Computed values

copper nickel iron oxide CuNiFe4O8 (C2/m, no. 12) by r2SCAN+U -> energy of formation -1.51 eV per atom
Mn3Ir4 (Cmmm) by r2SCAN -> density 16.16 g/cm³, energy above competing phases 17 meV/atom, cohesive energy 5.85 eV/atom, states at Fermi level 0.59 per eV per atom
titanium aluminum nitride Ti3AlN (Pm-3m, no. 221) by r2SCAN -> net moment 0.00 μB per atom
lithium fluoride LiF (Fm-3m, no. 225) by r2SCAN -> shear modulus 58 GPa, Young's modulus 139 GPa [observed: shear modulus = 49 GPa, Young's modulus = 112 GPa]
lanthanum bismuth antimonide LaBiSb4 (P2_1/m, no. 11) by r2SCAN -> bulk modulus 42 GPa
chromium fluoride Cr3F7 (P2_1/m, no. 11) by r2SCAN+U -> largest atomic moment 2.92 μB, magnetisation 0.00 T, lead of parallel spins over the best other order -59 meV per magnetic atom
BaLa2O4 (R-3m) by r2SCAN+rVV10 -> volume 17.6 Å³ per atom
Re3IrN (P63mc) by r2SCAN -> net moment 0.00 μB per atom